MgCuAl2 in Cmcm, (001) slab, 10.6 Å thin film | r²SCAN | density of states within about 0.2 eV of the Fermi energy 0.421 states/eV per atom
black ZnP2, (001) slab, 7.4 Å thin film | PET-MAD-S 1.6 (machine-learned potential) | E_surf 0.9 J/m^2
CsCl-type FeRh, (110) slab, 12.8 Å thin film | optB88-vdW (remark: doubtful: it includes the strain energy of another functional's geometry) | E_surf 2.2 J/m^2
Hf2ZrSe6 in P-31m, 2D form, number of layers: 1 | PBE+D3(BJ) | energy of cleavage 0.4 J/m^2
InNbSi2 in R3m, (11-20) surface, 6.9 Å film | LDA | density of states within about 0.2 eV of the Fermi energy 0.497 states/eV per atom
Al8P2As3Sb3 in P3m1, Ge(As) center (site 2 of 3), doped with 11.1% germanium | PBE (remark: doubtful) | total magnetic moment per cell 0.125 μ_B | max. atomic spin moment m_s 0.010 μ_B
wurtzite BP in P63mc, (10-10) surface, 16.6 Å film | PBE | VBM depth below vacuum 4.9 eV
Li2ZnGe in F-43m, (110) slab, 6.5 Å thin film | PBEsol | mean nearest-neighbor separation 2.570 angstrom | film thickness (nucleus to nucleus) 5.285 angstrom | shortest interatomic contact 2.483 angstrom
GeAsSe in Pnna, 2D form, layer count 2 | PBE+D3(BJ) | mean nearest-neighbor separation 2.412 angstrom | distance between the outermost atomic planes 9.223 angstrom | average interlayer spacing 5.823 angstrom
Hf2TiS6 in C2/m, 2D form, layer count 2 | rev-vdW-DF2 | calculated minimum direct band gap 0.536 eV
CrTaO4 in Cmmm, (010) slab, 6.6 Å thin film | PBEsol | VBM depth below vacuum 5.0 eV
LiSe in P63/mmc | LDA | cell volume per atom 18 Å³ per atom